Simulation summary

the 2D heterostructure TiNBr/PtSe<sub>2</sub> was studied in r²SCAN+rVV10 with HSE06 band edges, where its electron barrier from the lower sheet into the upper equals -1.24 eV.